Simulation summary

a-HfO2 (6.7 OH/nm²), C atom (bonded to 3 H and C; the higher in binding energy of 2 such) of intact adsorbed iPrOH, surface concentration Γ = 0.84 nm⁻² by PBEsol ΔSCF on r²SCAN+rVV10 geometries (remark: not checked against measurements; one small patch, and a learned potential made the glass) -> core-level C 1s binding-energy shift (relative to C bonded to 3 H and C in gaseous iPrOH, 1.52 Å from its heavy neighbour) -0.96 eV